DFT results

* Ge1 Ir1 Mn1 (P-62m, No. 189): r2SCAN number of 3d electrons per manganese atom in filled states 5.5, occupied Mn 3d band centre relative to EF -3.26 eV, number of 5d electrons per iridium atom in filled states 8.2, occupied Ir 5d band centre relative to EF -3.29 eV, number of 4s electrons per germanium atom in filled states 1.4, occupied Ge 4s band centre relative to EF -10.07 eV
* C6H4N4O3Zn (P21/c): r2SCAN+rVV10 shifted to the HSE06 gap n(589 nm) at 31° from the a axis 1.68, refractive index nb at 589 nm 1.86, refractive index (589 nm, 40° from c) 2.14
* Ba4 Sr1 Zn5 (P4/mmm, No. 123): r2SCAN resistivity–mean free path product along the worst axis 24.7 ×10⁻¹⁶ Ω m²
* Zr3RhPd2Al3 (P-62m): r2SCAN electric field gradient Vzz at Zr 1.92 ×10²¹ V/m², electric field gradient asymmetry η at the zirconium nucleus 0.39, unsigned quadrupole coupling constant (QCC) of Zr 8.17 MHz, position of the highest-frequency peak in the zirconium NQR spectrum 2.38 MHz, electric field gradient Vzz at Rh 4.60 ×10²¹ V/m², electric field gradient asymmetry η at the rhodium nucleus 0.00
* filled beta-Mn-type Mo3Pt2N: r2SCAN average net Bader charge per Mo atom 1.08 e, average net Bader charge per Pt atom -0.87 e, average net Bader charge per N atom -1.48 e
* Li2Mg2PdCuSn2 (P-4m2): r2SCAN density of states at the Fermi energy 0.20 per eV per atom
* Pd7 Si2 Sr3 (R-3m, No. 166): r2SCAN L* 79, redness (a*) 0.00, b* coordinate in CIELAB colour space 9, CIELAB chroma C* 9
* Ba1 Ga1 Mg2 Ni1 (P4/mmm, No. 123): r2SCAN number of 5p electrons per barium atom in filled states 6.0, occupied Ba 5p band centre relative to EF -13.99 eV, number of 3d electrons per nickel atom in filled states 9.0, occupied Ni 3d band centre relative to EF -2.12 eV, number of 4s electrons per gallium atom in filled states 1.6, occupied Ga 4s band centre relative to EF -6.14 eV
* MgGa2S4 (C2/c): r2SCAN first-neighbor distance r(Ga–S) 2.19 angstrom, first-neighbor distance r(Mg–S) 2.52 angstrom
* Ba2 Ge4 Pd1 Zn3 (P-4m2, No. 115): r2SCAN real dielectric function ε1(633 nm) 2.7, optical dielectric constant (imaginary part, 633 nm) 13
* CrTiF6 (C2/m): r2SCAN+U total magnetic moment per atom 0.50 Bohr magnetons per atom
* V12Al3C8 (P63/mcm): r2SCAN density of states at the Fermi energy 0.45 per eV per atom
* Ga1 Pd2 Te3 (P-3m1, No. 164): r2SCAN+rVV10 D(EF) with spin-orbit interaction 0.32 per eV per atom
* Al1 Na1 O5 U1 (C2/c, No. 15): r2SCAN shifted to the HSE06 gap refractive index nb at 589 nm 1.91, n(589 nm) at 9° from the a axis 1.92, refractive index at 589 nm for light polarized nearly perpendicular to the ab plane 1.97
* Ba1 In2 Mg2 Sr2 (R-3m, No. 166): r2SCAN C_abs/V of a small sphere in water (400–700 nm) 20 μm²/μm³, C_abs/V of a small sphere in water (700–1350 nm) 5.1 μm²/μm³
* Au1 Ba1 F1 Te1 (P4/nmm, No. 129): r2SCAN+rVV10 electron density-of-states effective mass 0.53 m_0, electron effective density of states (Nc) at 300 K 9.6e+18 cm⁻³, splitting between the lowest and second-lowest conduction bands 0.37 eV, valence-band hole effective mass 0.60 m_0, valence band DOS mass 2.2 m_0, effective density of states for holes at T = 300 K 8e+19 cm⁻³
* Cu1 Ge1 Pd5 (C2/c, No. 15): r2SCAN avg. Im ε_inter for λ from 800 to 2500 nm 44
* Ge1 In1 Y2 (P2_1/m, No. 11): r2SCAN electric field gradient Vzz at In -14.0 ×10²¹ V/m², electric field gradient asymmetry η at the indium nucleus 0.76, unsigned quadrupole coupling constant (QCC) of In 261 MHz, position of the highest-frequency peak in the indium NQR spectrum 41.4 MHz, electric field gradient Vzz at Ge 4.59 ×10²¹ V/m², electric field gradient asymmetry η at the germanium nucleus 0.96
* Ag1 Ba8 Pd2 (C2/m, No. 12): r2SCAN resistivity–mean free path product along the worst axis 53.3 ×10⁻¹⁶ Ω m², current spin polarization -10 %
* Al6 B2 Fe1 Mg1 O18 Si2 (Pmc2_1, No. 26): r2SCAN+U conduction-band effective mass 1.00 m_0
* NaCmPo2 (R-3m, No. 166): r2SCAN+rVV10 distance to the convex hull 0.0 meV atom⁻¹, cohesive energy Ec 3.74 eV atom⁻¹, volumetric mass density 8.30 g cm⁻³, total moment μ_tot 0.00 μB per formula unit, ΔHf (incl. SOC) -1.097 eV atom⁻¹
* PtC2N2H8Cl2 (P-1, No. 2): r2SCAN+rVV10 hole effective mass along [010] 0.28 m_0
* C28H22Cl4O4 (P-1, No. 2): r2SCAN+rVV10 calculated band-gap energy 0.82 eV
* Li1 Pa1 Rb2 Te4 (P2/m, No. 10): r2SCAN+rVV10 number of 4p electrons per rubidium atom in filled states 6.0, centroid of the occupied Rb 4p PDOS (E_VBM = 0) -11.13 eV, number of 6d electrons per protactinium atom in filled states 2.8, number of 5f electrons per protactinium atom in filled states 1.7, centroid of the occupied Pa 5f PDOS (E_VBM = 0) -0.86 eV, number of 5s electrons per tellurium atom in filled states 1.7
* Zr4ZnAlC2 (P-6m2): r2SCAN interband part of Im ε(ω) at a photon energy of 3 eV 14, interband part of Im ε(ω) at a photon energy of 5 eV 9.3
* silver tricyanomethanide (Ima2, No. 46): r2SCAN+rVV10 me*[100] 3.7 m_0, electron effective mass along the c axis 11 m_0, effective mass of electrons along the crystallographic b axis 19 m_0
* C16H8O9Sn3 (P-1, No. 2), Sn-119 Mossbauer data: r2SCAN+rVV10 ⟨δ⟩ relative to CaSnO3 or SnO2 3.26 mm/s
* Bi1 Na1 O8 Se1 W1 (I-4, No. 82): r2SCAN Bader volume averaged over Na sites 8.4 Å³, Bader volume averaged over Bi sites 16.6 Å³, Bader volume averaged over W sites 10.2 Å³, Bader volume averaged over Se sites 7.4 Å³, Bader volume averaged over O sites 14.2 Å³
* HfFe4Al (F-43m): r2SCAN E_f -0.20 eV atom⁻¹
* C1 Co2 Sn1 Y2 (Immm, No. 71): r2SCAN number of 4d electrons per yttrium atom in filled states 2.0, occupied Y 4d band centre relative to EF -2.54 eV, number of 3d electrons per cobalt atom in filled states 7.9, occupied Co 3d band centre relative to EF -1.95 eV, number of 5s electrons per tin atom in filled states 1.3, occupied Sn 5s band centre relative to EF -8.32 eV
* Y8GeBi3Te4 (R-3m): r2SCAN+rVV10 E_f -1.39 eV atom⁻¹
* Al1 Ga2 Ge2 Ir1 Sc3 (Amm2, No. 38): r2SCAN number of 4p electrons per gallium atom in filled states 2.3, occupied Ga 4p band centre relative to EF -4.28 eV, number of 3p electrons per aluminum atom in filled states 2.2, occupied Al 3p band centre relative to EF -4.42 eV, number of 4s electrons per germanium atom in filled states 1.3, occupied Ge 4s band centre relative to EF -9.55 eV